KBa2O6Br [No. 148]; MACE-MPA-0 (machine-learned potential) (remark: doubtful); E_f: -1.43 eV atom⁻¹
PdCu3Au3In5 [P3m1]; hybrid DFT (HSE06); E_f: -0.12 eV atom⁻¹
Ge2Cd2S3Te [Cm]; DFT (PBEsol); E_f: -0.34 eV atom⁻¹
CFN [No. 59]; DFT (LDA) (remark: doubtful: it relaxed to a cell whose proportions differ from the given one's by over 8%); E_f: -0.10 eV atom⁻¹
1T-platinum(IV) selenide [No. 164]; hybrid DFT (HSE06) (remark: doubtful: it includes the strain energy of another functional's geometry); E_f: -0.48 eV atom⁻¹
Fe8GaGe2 [No. 71]; DFT (r2SCAN); E_f: 0.00 eV atom⁻¹
MgScIn6 [No. 123]; hybrid DFT (HSE06) (remark: doubtful: it includes the strain energy of another functional's geometry); E_f: -0.19 eV atom⁻¹
Pb2Zn3S4Se [No. 160]; DFT (PBEsol); E_f: -0.55 eV atom⁻¹
Pb6SnS3Se4 [No. 8]; MACE-MPA-0 (machine-learned potential); E_f: -0.54 eV atom⁻¹
MoRu5Si4 [No. 123]; SevenNet-0 (machine-learned potential); E_f: -0.49 eV atom⁻¹
TiGeO4 [P21/c]; DFT (LDA) (remark: doubtful: it includes the strain energy of another functional's geometry); E_f: -2.67 eV atom⁻¹
orthorhombic lanthanum orthotantalate; DFT (PBEsol); E_f: -3.33 eV atom⁻¹
Ti6Tl2O [No. 225]; hybrid DFT (HSE06); E_f: -0.64 eV atom⁻¹
Y6Te2S [No. 12]; DFT (PBEsol) (remark: doubtful: the cell's symmetry or starting geometry may have kept it from a lower structure); E_f: -0.99 eV atom⁻¹
Mg2Ge3 [No. 58]; DFT (r2SCAN); E_f: 0.10 eV atom⁻¹
BaPbI [R-3m]; vdW-DF-cx; E_f: -1.37 eV atom⁻¹